DFT results

crystal; case; method; remark; result
bare Pt(111) slab; one impact of a neutral 6.8 eV Xe atom, angle to normal: 45°, impact parameters: 1.53 Å and 1.54 Å (two top-layer Pt atoms), slab temperature: 0 K, depth origin: topmost host atom, positive downward; r²SCAN molecular dynamics; one trajectory, not a mean; "kinetic energy of the projectile (at 1.3 fs) 6.86 eV; kinetic energy of the projectile (at 24 fs) 6.89 eV; kinetic energy of the projectile (at 44.4 fs) 6.91 eV; kinetic energy of the projectile (at 64.9 fs) 6.80 eV; kinetic energy of the projectile (at 85.6 fs) 6.40 eV; kinetic energy of the projectile (at 107.6 fs) 4.88 eV"
rearranged form of amorphous Si3N4 with NH2 and NH; one impact of a neutral 25 eV Ar atom, incident along the normal, aimed at a point 0.1 Å from the middle of the widest gap between the top atoms, on a line that passes 1.87 Å from H 2.1 Å below the top and 0.54 Å from N 3.1 Å below the top, slab at 0 K, depths below the host's highest atom, negative above it; r²SCAN molecular dynamics; "the total energy wasn't well conserved; one trajectory, not a mean; a learned potential made the glass"; "kinetic energy of the projectile (at 40.5 fs) 3.54 eV; kinetic energy of the projectile (at 56.4 fs) 2.53 eV; kinetic energy of the projectile (at 134.4 fs) 3.46 eV; kinetic energy of the projectile (at 194.3 fs) 3.52 eV; kinetic energy of the projectile (at 239.2 fs) 3.46 eV; kinetic energy of the projectile (at 298.7 fs) 3.65 eV"
adsorbate-free monoclinic HfO2(-111); one impact of a neutral 50 eV Ne atom, incident along the normal, aimed at a point 0.1 Å from the highest Hf atom, on a line that passes 1.69 Å from O at the top and 0.10 Å from Hf 0.9 Å below the top, slab at 0 K, depths below the host's highest atom, negative above it; r²SCAN molecular dynamics; "the pseudopotentials make the closest collision's repulsion too high; one trajectory, not a mean"; "kinetic energy of the projectile (at 0.6 fs) 50.01 eV; kinetic energy of the projectile (at 3.6 fs) 50.00 eV; kinetic energy of the projectile (at 6.5 fs) 49.87 eV; kinetic energy of the projectile (at 9.5 fs) 48.43 eV; kinetic energy of the projectile (at 12.7 fs) 29.28 eV; kinetic energy of the projectile (at 14.7 fs) 0.62 eV"
(0001)-oriented graphite; one impact of a neutral 5 eV Ar atom, angle to normal: 60°, impact parameters: 1.42 Å and 1.17 Å (two top-layer C atoms), slab temperature: 0 K, depth origin: topmost host atom, positive downward; r²SCAN molecular dynamics; "the total energy wasn't well conserved; one trajectory, not a mean"; "kinetic energy of the projectile (at 1.3 fs) 5.03 eV; kinetic energy of the projectile (at 15.6 fs) 4.99 eV; kinetic energy of the projectile (at 28.6 fs) 4.80 eV; kinetic energy of the projectile (at 41.6 fs) 4.43 eV; kinetic energy of the projectile (at 57.2 fs) 3.91 eV; kinetic energy of the projectile (at 65 fs) 3.67 eV"
Si(100)-(2×1), with one F on each dimer atom; one impact of a neutral 25 eV Ar atom, incident along the normal, on a line that passes 1.31 Å from Si 2.5 Å below the top and 0.63 Å from Si 3.9 Å below the top, slab at 0 K, depths below the host's highest atom, negative above it; r²SCAN molecular dynamics; one trajectory, not a mean; "kinetic energy of the projectile (at 37.4 fs) 22.17 eV; kinetic energy of the projectile (at 43.9 fs) 19.30 eV; kinetic energy of the projectile (at 54.1 fs) 12.63 eV; kinetic energy of the projectile (at 69.5 fs) 5.72 eV; kinetic energy of the projectile (at 215.6 fs) 0.16 eV; kinetic energy of the projectile (at 377.6 fs) 0.22 eV"
bare W(100) slab; one impact of a neutral 25 eV He atom, projectile launched perpendicular to the surface, aimed to miss top-layer tungsten by 0.81 Å and tungsten 1.5 Å deep by 1.67 Å, 0 K substrate, depths taken from the highest host atom, negative above it; r²SCAN molecular dynamics; one trajectory, not a mean; "kinetic energy of the projectile (at 12.5 fs) 20.84 eV; kinetic energy of the projectile (at 14.6 fs) 19.05 eV; kinetic energy of the projectile (at 22.4 fs) 11.49 eV; kinetic energy of the projectile (at 27.5 fs) 0.29 eV; kinetic energy of the projectile (at 30.2 fs) 8.65 eV; kinetic energy of the projectile (at 41.2 fs) 16.45 eV"
bare Mo(110) slab; one impact of a neutral 15 eV Ar atom, perpendicular incidence, nominal impact point 0.1 Å from the topmost Mo, incidence axis 0.10 Å from Mo in the top layer and 1.47 Å from Mo 2.1 Å below that layer, T_s = 0 K, depth zero at the host's topmost atom and increasing into the bulk; r²SCAN molecular dynamics; one trajectory, not a mean; "kinetic energy of the projectile (at 1.3 fs) 15.03 eV; kinetic energy of the projectile (at 8.9 fs) 15.01 eV; kinetic energy of the projectile (at 16.6 fs) 14.91 eV; kinetic energy of the projectile (at 24.3 fs) 13.86 eV; kinetic energy of the projectile (at 35 fs) 1.25 eV; kinetic energy of the projectile (at 55.1 fs) 3.97 eV"
ML MoS2; one impact of a neutral 15 eV Ar atom, θ_i = 0° from the normal, aim point 0.1 Å off the center of the widest top-layer gap, impact parameter b = 1.73 Å (top S) and 1.87 Å (top S), T_slab = 0 K, depth = 0 at the topmost host atom, positive downward; r²SCAN molecular dynamics; one trajectory, not a mean; "kinetic energy of the projectile (at 1.3 fs) 15.02 eV; kinetic energy of the projectile (at 8.9 fs) 14.87 eV; kinetic energy of the projectile (at 16.7 fs) 13.88 eV; kinetic energy of the projectile (at 25 fs) 10.33 eV; kinetic energy of the projectile (at 33.2 fs) 5.00 eV; kinetic energy of the projectile (at 39 fs) 2.24 eV"
GaN(0001), with three Cl for every four top Ga atoms; one impact of a neutral 25 eV Ne atom, incident along the normal, on a line that passes 1.42 Å from Cl 1.8 Å above the top and 0.16 Å from Ga 0.1 Å below the top, slab at 0 K, depths below the host's highest atom, negative above it; r²SCAN molecular dynamics; one trajectory, not a mean; "kinetic energy of the projectile (at 28.7 fs) 13.63 eV; kinetic energy of the projectile (at 33.6 fs) 8.69 eV; kinetic energy of the projectile (at 44.5 fs) 4.80 eV; kinetic energy of the projectile (at 68.6 fs) 7.81 eV; kinetic energy of the projectile (at 91.6 fs) 8.92 eV; kinetic energy of the projectile (at 105.5 fs) 9.20 eV"
Si0.5Ge0.5(100)-2×1 passivated with one chlorine atom per dimer atom; one impact of a neutral 25 eV Ar atom, incident along the normal, aimed at a point 0.1 Å from the middle of the widest gap between the top atoms, on a line that passes 1.85 Å from Ge 1.2 Å below the top and 0.23 Å from Ge 2.5 Å below the top, slab at 0 K, depths below the host's highest atom, negative above it; r²SCAN molecular dynamics; one trajectory, not a mean; "kinetic energy of the projectile (at 1.2 fs) 25.03 eV; kinetic energy of the projectile (at 7.1 fs) 24.98 eV; kinetic energy of the projectile (at 13 fs) 24.73 eV; kinetic energy of the projectile (at 19 fs) 24.19 eV; kinetic energy of the projectile (at 25 fs) 23.85 eV; kinetic energy of the projectile (at 31.1 fs) 24.04 eV"
bare Ru(0001) slab; one impact of a neutral 25 eV Cl atom, perpendicular incidence, nominal impact point 0.1 Å from the topmost Ru, incidence axis 0.10 Å from Ru in the top layer and 1.48 Å from Ru 2.0 Å below that layer, T_s = 0 K, depth zero at the host's topmost atom and increasing into the bulk; r²SCAN molecular dynamics; one trajectory, not a mean; "kinetic energy of the projectile (at 0.7 fs) 26.77 eV; kinetic energy of the projectile (at 5.9 fs) 27.84 eV; kinetic energy of the projectile (at 11 fs) 28.19 eV; kinetic energy of the projectile (at 16.4 fs) 16.41 eV; kinetic energy of the projectile (at 19.6 fs) 1.57 eV; kinetic energy of the projectile (at 29.2 fs) 8.17 eV"
bare Cu(111) slab; one impact of a neutral 25 eV H atom, incident along the normal, on a line that passes 0.71 Å from Cu at the top and 1.90 Å from Cu at the top, slab at 0 K, at the moment of the greatest force on the projectile; r²SCAN molecular dynamics; "the total energy wasn't well conserved; one trajectory, not a mean; leaves out the loss to the electrons, which may be larger"; kinetic energy of the projectile 13.45 eV
rearranged form of amorphous SiO2 with F; one impact of a neutral 25 eV Ar atom, incident along the normal, on a line that passes 0.81 Å from F at the top and 1.47 Å from Si 1.3 Å below the top, slab at 0 K, at the moment of the greatest force on the projectile; r²SCAN molecular dynamics; "the total energy wasn't well conserved; one trajectory, not a mean; a learned potential made the glass"; kinetic energy of the projectile 13.17 eV